Simulation summary

compound, symmetry, method, density [g/cm³], energy above competing phases [meV/atom], cohesive energy [eV/atom]
Be₂Ge₂Sb₃P, No. 5, DFT-r2SCAN, 5.01, 53, 3.35